Simulation summary

- Er6Ni2Ga (Immm): r2SCAN meta-GGA density 9.40 g/cm³, states at Fermi level 0.77 per eV per atom